Formula, Symmetry, Case, Functional, Remark, Result
GeSi2, "P-1, triclinic", "Al dopant on a Ge site (next to 1 Ge and 3 Si), 1-in-8 replacement", r²SCAN, -, theoretical largest eigenvalue gap in the neighborhood of the Fermi level 0.467 eV; theoretical energy of the lowest unoccupied state relative to the highest occupied state 0.000 eV
wurtzite GaP, "P6_3mc, hexagonal", "neutral Ga vacancy defect, biaxially strained by -1.5% in the (0001) plane, cell of 36 atoms", r2SCAN+D3(BJ), -, total spin moment ms of the cell 1.074 μ_B; maximum local spin moment 0.119 μ_B
ordered W0.5Mo0.5Te0.25S0.75Se, "Pm, monoclinic", -, optB88-vdW, doubtful, electron band mass 0.66 m0
Al2PtRh, "P4/mmm, tetragonal", -, PBE, -, unit cell dimension a 3.122 Å; unit cell dimension c 5.804 Å; ρ_calc 10.33 g/cm³; average nearest-neighbour interatomic distance 2.632 Å; minimum interatomic distance 2.621 Å